Calculated properties

HSE06 on r²SCAN geometries run on amorphous oxide of In and Zn in the atomic ratio 5:1, O atom (bonded to 3 In; 2.88 Å from the defect) at an O vacancy holding two H (charge 0; as two H on metals; the missing O was bonded to 3 In; nearest metals In at 1.8 Å, In at 2.3 Å, In at 2.4 Å, In at 3.1 Å and In at 3.3 Å) (remark: such values missed their lab check; a learned potential made the glass) finished: ¹⁷O NMR quadrupolar coupling parameter C_Q = 5.81 MHz
r²SCAN ΔSCF on r²SCAN+rVV10 geometries run on clean m-HfO₂(001), F atom (bonded to N; one of 2 alike) of intact adsorbed NF3, coverage 0.95 per nm² (remark: not checked against measurements; the surface is metastable, as it has a lower form; at best metastable, as a reacted form is lower; less sure, as electrons probably drifted into a level that the hole pulls down) finished: F 1s BE shift (reference: F attached to N in NF₃ vapor) = -0.33 eV, screening contribution to the F 1s binding energy shift with respect to F bound to N in gaseous NF₃ = -1.90 eV
HSE06-D3(BJ)//r²SCAN+rVV10 with a CCSD(T) cluster correction run on otherwise H-covered diamond(111), reaction H(g) + NH2* → NH* + H2(g) (abstraction by a radical) at a surface C atom, a neighbouring C bears H, 0.88 nm² cell (remark: not checked against measurements) finished: adsorption energy of the reactant before it reacts (negative values mean binding) = 0.01 eV, overall reaction energy, from separated reactants to separated products = -0.15 eV, reaction energy excluding product desorption (separated reactants to adsorbed products) = -0.21 eV, energy required to desorb the gaseous product = 0.06 eV
r²SCAN ΔSCF on r²SCAN+rVV10 geometries run on β-Si3N4(0001) with 6.0 F and 6.0 NH per nm², surface F atom (bonded to Si, and to Al of the adsorbate; level with the adsorbate-free surface's top heavy atom) beside intact adsorbed AlMe2(OiPr), coverage 0.67 per nm² (remark: its lab check passed, but had no case like this; at best metastable, as a reacted form is lower) finished: F 1s core-level binding energy (CLBE, from the surface's pre-adsorption vacuum level, aligned to one measured peak) = 692.89 eV
PBEsol on r²SCAN+rVV10 geometries run on free-standing La₂O₃ (0001) thin film of 4 cation layers (hexagonal, P-3m1), indexed on a 3.9 × 3.9 × 6.1 Å cell, 2×2 cell, with 5 HF taken up on each face per 53 Å² cell (remark: not checked against measurements; the film left that phase as it relaxed, and what it became depends on the search; the phase may yet survive in DFT) finished: surface excess energy per unit area relative to the parent crystal and gaseous HF at 0 K, averaged over both sides = -1.958 J m-2, film energy relative to the bulk hexagonal (P-3m1) phase and free HF molecules at 0 K = -816.4 meV per cation, average adsorption energy E_ads per HF molecule, referenced to the clean slab (negative if favourable) = -1.836 eV
r²SCAN with half a core hole run on non-crystalline In–Ga–Zn oxide with [In]:[Ga]:[Zn] = 2:1:2, O atom (neighbours Zn at 1.95 Å (which has 4 O), Ga at 2.15 Å (5 O), In at 2.18 Å (6 O), In at 2.24 Å (6 O); 3.5 Å from the defect) at an O vacancy (charge 0; the missing O was bonded to 2 Ga and 1 Zn; nearest metals Ga at 1.3 Å, Zn at 1.9 Å, Ga at 2.7 Å, Zn at 2.8 Å and In at 3.4 Å) (remark: such values missed their lab check; a learned potential made the glass; includes a lasting rearrangement of the glass) finished: E_onset(with defect) − E_onset(without defect) for the same atom's O K-edge absorption = 0.08 eV, ΔE_centroid (O K-edge XAS, relative to the same atom without the defect) = -0.19 eV
DFT (r2SCAN) run on interstitial Ca atom in Si-rich hydrogenated amorphous silicon nitride (a-SiN:H) containing 13 at.% H, mean over cells' lowest sites (remark: not checked against measurements; the glass is a bond-switching model; a charge between them is left out, as it didn't stay on the guest) finished: (+2/0) level relative to the valence band maximum = 1.12 eV
DLPNO-CCSD(T)/CBS//B3LYP-D4 plus ωB97M-V/SMD solvation run on acid hydrolysis of the Si–C bond in the low-k organosilicate cluster model Si(OH)₃-CH₃ by aqueous H₃O⁺, 1 further explicit water, etchant at 1 mol/L, dissociative path (remark: this method missed its lab check; with so few waters the separated reactants lie too high, so the etchant seems too reactive) finished: free energy of the pre-reaction complex with respect to the isolated reactants at 25 °C = 19.2 kJ mol⁻¹, Gibbs energy of the first transition state relative to the separated reactants (Si-C breaks and H transfer, 25 °C) = 164.6 kJ/mol, Gibbs energy of the first intermediate relative to the separated reactants (with the bond broken and nothing in its place, 25 °C) = 134.3 kJ/mol, Gibbs energy of the second reaction intermediate referenced to the infinitely separated reactants (after bond scission, with no group in its place, 25 °C) = 140.6 kJ mol⁻¹, relative free energy of the product complex (PC) at 25 °C, with the sum of the isolated reactants set to zero = -46.4 kJ mol⁻¹
rev-vdW-DF2 run on Al(CH3)2 adsorbed on Al-terminated θ-CuAl2(001) precovered with 1.1 iPr-amd per nm², 1.83 nm² cell, iPr-amd: N,N'-diisopropylacetamidinate finished: net charge of the adsorbed species by Bader analysis = 0.23 e, adsorption-induced work function change = 0.10 eV, highest unscaled harmonic adsorbate frequency ω_max = 2997 cm⁻¹
TASK run on an O vacancy near the interface of amorphous SiO2 on β-Ga2O3(010), 0.8 Å into the β-Ga2O3 from interface 1, at a site bonded to 2 Ga + 1 Si (remark: one site in one model; a metastable level in HSE06; includes a wider rearrangement of the stack; the same calculation in HSE06 missed its lab check) finished: (+2/+1) trap energy level above the β-Ga₂O₃ valence band (ET − EV) = 2.19 eV
ωB97M-V/SMD//B3LYP-D4 run on rupture of the Si–Cl bond in SiCl₂(OH)-Cl by hydrolysis in aqueous medium with HF as promoter, 3 further explicit waters, etchant at 1 mol/L, associative path (remark: this method missed its lab check) finished: free energy of the pre-reaction complex with respect to the isolated reactants at 25 °C = 17.1 kJ mol⁻¹
hybrid DFT (HSE06) run on O vacancy near the o-HfO₂(100)/a-SiO₂ interface, 3.0 Å into the orthorhombic HfO2 from interface 2, at a site bonded to 4 Hf (remark: one site in one model; a metastable level; this method missed its lab check) finished: trap energy ET − EV for the 0/-1 transition, with respect to the a-SiO₂ valence band = 5.77 eV, trap level (0/-1) below EC of a-SiO₂ = 1.70 eV, E(-1/-2) − Ev, orthorhombic HfO₂ = 5.08 eV, (-1/-2) thermodynamic charge transition level referenced to the conduction-band minimum of orthorhombic HfO₂, positive downward = 0.95 eV, trap energy ET − EV for the -1/-2 transition, with respect to the a-SiO₂ valence band = 5.49 eV, trap level (-1/-2) below EC of a-SiO₂ = 1.98 eV
r²SCAN+rVV10//rev-vdW-DF2 run on sublimation of 2 BiF₅(s) to Bi₂F₁₀(g), chain structure, space group I4/m, 1 formula unit per primitive cell (remark: the same calculation in rev-vdW-DF2 missed its lab check on differences between like compounds; the crystal's bond lengths may be wrong, to judge by measurements) finished: ΔE_sub (static, no vibrations) = 124.5 kJ mol⁻¹, ΔH_sub(298 K) = 119.8 kJ mol⁻¹
transition-state theory on ωB97M-V//r²SCAN+rVV10 run on α-cristobalite SiO₂(101) with 4.9 ≡Si-OH per nm² (one OH per surface Si bearing it), etch step (*NH)3SiF + HF(g) + HF(g) → (*NH)2SiF2 + *NH2 + HF(g) (HF breaking the Si-N back bond, with a second HF as the proton's relay; NH in place of three of the site's O neighbours), 1.63 nm² cell (remark: r2SCAN+rVV10 missed its lab check on barriers; a higher saddle may lie on the way; the products lie above the transition state; the saddle covers only a later part of the step) finished: lg(k/s⁻¹) at 25 °C, reactant already adsorbed = 5.2, lg(k/s⁻¹) at 250 °C, reactant already adsorbed = 8.3, lg(k/s⁻¹) at 600 °C, reactant already adsorbed = 10.0
DD-RSH-CAM run on α-As₂Te₃ (C2/m, #12), Ni interstitial (remark: a lower state may be missing; spin-orbit coupling matters here, and is left out; a less sure level; may be too deep; less sure for a partly filled d or f shell; a charge may not be stable; this method missed its lab check) finished: (+1/0) level's depth below the conduction band minimum = 0.26 eV
PW6B95-D3(BJ)//ωB97X-D3(BJ) run on the gas-phase reaction Ru(C2H5)Cp(CO)2 + Si(OH)3(Si(OH)3) → Ru(Si(OH)3)Cp(CO)2 + Si(OH)3(CH2CH3), second reactant: a molecular model of an oxygen vacancy, which is an Si-Si bond; surface modeled: silica (remark: not checked against measurements) finished: enthalpy of reaction at 298 K = -149.3 kJ mol⁻¹